Simulation summary

With a collision-limit estimate on r2SCAN-D4//PBE0-D3(BJ), we obtain for the gas-phase reaction [InMe2Cl]2 → 2 InMe2Cl (remark: not checked against measurements) a log10 of an upper bound on the high-pressure rate constant in s⁻¹ at 200 °C of 3.7, a log10 of an upper bound on the high-pressure rate constant in s⁻¹ at 300 °C of 6.4 and a log10 of an upper bound on the high-pressure rate constant in s⁻¹ at 400 °C of 8.2.
With a collision-limit estimate on PBE0-D3(BJ), we obtain for the gas-phase reaction [Mg(Me-amd)2]2 → 2 Mg(Me-amd)2 (Me-amd: N,N'-dimethylacetamidinato) (remark: not checked against measurements) a log10 of an upper bound on the high-pressure rate constant in s⁻¹ at 200 °C of 4.9, a log10 of an upper bound on the high-pressure rate constant in s⁻¹ at 300 °C of 7.5 and a log10 of an upper bound on the high-pressure rate constant in s⁻¹ at 400 °C of 9.2.
Calculations on the gas-phase reaction TaCl5(NH3) → TaCl5 + NH3 with a collision-limit estimate on PBE0-D3(BJ) (remark: not checked against measurements) yield a log10 of an upper bound on the high-pressure rate constant in s⁻¹ at 200 °C of 4.8, a log10 of an upper bound on the high-pressure rate constant in s⁻¹ at 300 °C of 7.0 and a log10 of an upper bound on the high-pressure rate constant in s⁻¹ at 400 °C of 8.4.
Calculations on the gas-phase reaction [RhCl(PF3)2]2 → 2 RhCl(PF3)2 with a collision-limit estimate on r2SCAN-D4//PBE0-D3(BJ) (remark: not checked against measurements) yield a log10 of an upper bound on the high-pressure rate constant in s⁻¹ at 200 °C of -5.3, a log10 of an upper bound on the high-pressure rate constant in s⁻¹ at 300 °C of -0.7 and a log10 of an upper bound on the high-pressure rate constant in s⁻¹ at 400 °C of 2.5.
Calculations on the gas-phase reaction LaCp2(OSiMe3) → LaCp2 + OSiMe3 with a collision-limit estimate on r2SCAN-D4//PBE0-D3(BJ) (remark: not checked against measurements) yield a log10 of an upper bound on the high-pressure rate constant in s⁻¹ at 200 °C of -38.2, a log10 of an upper bound on the high-pressure rate constant in s⁻¹ at 300 °C of -28.1 and a log10 of an upper bound on the high-pressure rate constant in s⁻¹ at 400 °C of -21.0.
Calculations on the gas-phase reaction [Hf(SiH3)4]2 → 2 Hf(SiH3)4 with a collision-limit estimate on CCSD(T)//PBE0-D3(BJ) (remark: not checked against measurements) yield a log10 of an upper bound on the high-pressure rate constant in s⁻¹ at 200 °C of -24.9, a log10 of an upper bound on the high-pressure rate constant in s⁻¹ at 300 °C of -16.3 and a log10 of an upper bound on the high-pressure rate constant in s⁻¹ at 400 °C of -10.2.
Calculations on the gas-phase reaction Ti(NHMe)(OMe)3 → Ti(OMe)3 + NHMe with a collision-limit estimate on ωB97M-V//PBE0-D3(BJ) (remark: not checked against measurements) yield a log10 of an upper bound on the high-pressure rate constant in s⁻¹ at 200 °C of -13.4, a log10 of an upper bound on the high-pressure rate constant in s⁻¹ at 300 °C of -7.7 and a log10 of an upper bound on the high-pressure rate constant in s⁻¹ at 400 °C of -3.7.
Calculations on the gas-phase reaction SiF3(O2CH) → SiF3 + O2CH with a collision-limit estimate on CCSD(T)//PBE0-D3(BJ) (remark: not checked against measurements; a large T1 diagnostic; the program warned about an electronic state) yield a log10 of an upper bound on the high-pressure rate constant in s⁻¹ at 200 °C of -40.0, a log10 of an upper bound on the high-pressure rate constant in s⁻¹ at 300 °C of -29.7 and a log10 of an upper bound on the high-pressure rate constant in s⁻¹ at 400 °C of -22.5.
With a collision-limit estimate on ωB97M-V//PBE0-D3(BJ), we obtain for the gas-phase reaction LaCp2(NEtMe) → LaCp2 + NEtMe (remark: not checked against measurements) a log10 of an upper bound on the high-pressure rate constant in s⁻¹ at 200 °C of -17.7, a log10 of an upper bound on the high-pressure rate constant in s⁻¹ at 300 °C of -11.0 and a log10 of an upper bound on the high-pressure rate constant in s⁻¹ at 400 °C of -6.4.
With a collision-limit estimate on r2SCAN-D4//PBE0-D3(BJ), we obtain for the gas-phase reaction Hf(vinyl)(OMe)3 → Hf(OMe)3 + vinyl (remark: not checked against measurements) a log10 of an upper bound on the high-pressure rate constant in s⁻¹ at 200 °C of -17.0, a log10 of an upper bound on the high-pressure rate constant in s⁻¹ at 300 °C of -10.6 and a log10 of an upper bound on the high-pressure rate constant in s⁻¹ at 400 °C of -6.1.
With a collision-limit estimate on CCSD(T)//PBE0-D3(BJ), we obtain for the gas-phase reaction HfCl3(Me-amd) → HfCl3 + Me-amd (Me-amd: N,N'-dimethylacetamidinato) (remark: not checked against measurements; the program warned about an electronic state) a log10 of an upper bound on the high-pressure rate constant in s⁻¹ at 200 °C of -36.5, a log10 of an upper bound on the high-pressure rate constant in s⁻¹ at 300 °C of -26.8 and a log10 of an upper bound on the high-pressure rate constant in s⁻¹ at 400 °C of -20.0.
Calculations on the gas-phase reaction SiH3Ph → SiH3 + Ph with a collision-limit estimate on PBE0-D3(BJ) (remark: not checked against measurements) yield a log10 of an upper bound on the high-pressure rate constant in s⁻¹ at 200 °C of -24.9, a log10 of an upper bound on the high-pressure rate constant in s⁻¹ at 300 °C of -17.4 and a log10 of an upper bound on the high-pressure rate constant in s⁻¹ at 400 °C of -12.1.
With a collision-limit estimate on r2SCAN-D4//PBE0-D3(BJ), we obtain for the gas-phase reaction Al(OAc)3 → Al(OAc)2 + OAc (remark: not checked against measurements) a log10 of an upper bound on the high-pressure rate constant in s⁻¹ at 200 °C of -39.1, a log10 of an upper bound on the high-pressure rate constant in s⁻¹ at 300 °C of -28.7 and a log10 of an upper bound on the high-pressure rate constant in s⁻¹ at 400 °C of -21.3.
Calculations on the gas-phase reaction Ir(C5Me5)(cod) → Ir(cod) + C5Me5 (cod: 1,5-cyclooctadiene) with a collision-limit estimate on ωB97M-V//PBE0-D3(BJ) (remark: not checked against measurements) yield a log10 of an upper bound on the high-pressure rate constant in s⁻¹ at 200 °C of -32.7, a log10 of an upper bound on the high-pressure rate constant in s⁻¹ at 300 °C of -23.4 and a log10 of an upper bound on the high-pressure rate constant in s⁻¹ at 400 °C of -16.8.
Calculations on the gas-phase reaction Sc(SiH3)3 → Sc(SiH3)2 + SiH3 with a collision-limit estimate on ωB97M(2)//PBE0-D3(BJ) (remark: not checked against measurements) yield a log10 of an upper bound on the high-pressure rate constant in s⁻¹ at 200 °C of -5.3, a log10 of an upper bound on the high-pressure rate constant in s⁻¹ at 300 °C of -1.2 and a log10 of an upper bound on the high-pressure rate constant in s⁻¹ at 400 °C of 1.6.
Calculations on the gas-phase reaction [AlMe2Et]2 → 2 AlMe2Et with a collision-limit estimate on ωB97M(2)//PBE0-D3(BJ) (remark: not checked against measurements; at the collision or kT/h limit) yield a log10 of an upper bound on the high-pressure rate constant in s⁻¹ at 300 °C of 13.1.
With a collision-limit estimate on CCSD(T)//PBE0-D3(BJ), we obtain for the gas-phase reaction VCl3(OSiMe3) → VCl3 + OSiMe3 (remark: not checked against measurements; the program warned about an electronic state) a log10 of an upper bound on the high-pressure rate constant in s⁻¹ at 200 °C of -25.7, a log10 of an upper bound on the high-pressure rate constant in s⁻¹ at 300 °C of -17.8 and a log10 of an upper bound on the high-pressure rate constant in s⁻¹ at 400 °C of -12.3.
Calculations on the gas-phase reaction [RhCl(CO)2]2 → 2 RhCl(CO)2 with a collision-limit estimate on ωB97M(2)//PBE0-D3(BJ) (remark: not checked against measurements) yield a log10 of an upper bound on the high-pressure rate constant in s⁻¹ at 200 °C of -10.3, a log10 of an upper bound on the high-pressure rate constant in s⁻¹ at 300 °C of -5.0 and a log10 of an upper bound on the high-pressure rate constant in s⁻¹ at 400 °C of -1.3.
With a collision-limit estimate on CCSD(T)//PBE0-D3(BJ), we obtain for the gas-phase reaction Fe(CO)3 → Fe(CO)2 + CO (remark: not checked against measurements; a large T1 diagnostic; the program warned about an electronic state) a log10 of an upper bound on the high-pressure rate constant in s⁻¹ at 200 °C of 4.0, a log10 of an upper bound on the high-pressure rate constant in s⁻¹ at 300 °C of 6.3 and a log10 of an upper bound on the high-pressure rate constant in s⁻¹ at 400 °C of 7.9.
With a collision-limit estimate on PBE0-D3(BJ), we obtain for the gas-phase reaction ZrEt(OMe)3 → Zr(OMe)3 + Et (remark: not checked against measurements) a log10 of an upper bound on the high-pressure rate constant in s⁻¹ at 400 °C of -0.8.
With a collision-limit estimate on ωB97M-V//PBE0-D3(BJ), we obtain for the gas-phase reaction Cr(CO)5(PH3) → Cr(CO)5 + PH3 (remark: not checked against measurements) a log10 of an upper bound on the high-pressure rate constant in s⁻¹ at 200 °C of 2.5, a log10 of an upper bound on the high-pressure rate constant in s⁻¹ at 300 °C of 5.2 and a log10 of an upper bound on the high-pressure rate constant in s⁻¹ at 400 °C of 7.0.
Calculations on the gas-phase reaction Cr(CO)5(NMe3) → Cr(CO)5 + NMe3 with a collision-limit estimate on CCSD(T)//PBE0-D3(BJ) (remark: not checked against measurements; the program warned about an electronic state) yield a log10 of an upper bound on the high-pressure rate constant in s⁻¹ at 200 °C of 2.5, a log10 of an upper bound on the high-pressure rate constant in s⁻¹ at 300 °C of 5.3 and a log10 of an upper bound on the high-pressure rate constant in s⁻¹ at 400 °C of 7.2.
With a collision-limit estimate on CCSD(T)//PBE0-D3(BJ), we obtain for the gas-phase reaction LaCp2(SiMe3) → LaCp2 + SiMe3 (remark: not checked against measurements; a large T1 diagnostic) a log10 of an upper bound on the high-pressure rate constant in s⁻¹ at 200 °C of -6.6, a log10 of an upper bound on the high-pressure rate constant in s⁻¹ at 300 °C of -2.0 and a log10 of an upper bound on the high-pressure rate constant in s⁻¹ at 400 °C of 1.3.
With a collision-limit estimate on r2SCAN-D4//PBE0-D3(BJ), we obtain for the gas-phase reaction Ru(CO)4(PMe3) → Ru(CO)4 + PMe3 (remark: not checked against measurements) a log10 of an upper bound on the high-pressure rate constant in s⁻¹ at 200 °C of -1.8, a log10 of an upper bound on the high-pressure rate constant in s⁻¹ at 300 °C of 1.9 and a log10 of an upper bound on the high-pressure rate constant in s⁻¹ at 400 °C of 4.5.
With a collision-limit estimate on PBE0-D3(BJ), we obtain for the gas-phase reaction Ga(SiH3)3 → Ga(SiH3)2 + SiH3 (remark: not checked against measurements) a log10 of an upper bound on the high-pressure rate constant in s⁻¹ at 200 °C of -11.0, a log10 of an upper bound on the high-pressure rate constant in s⁻¹ at 300 °C of -5.9 and a log10 of an upper bound on the high-pressure rate constant in s⁻¹ at 400 °C of -2.2.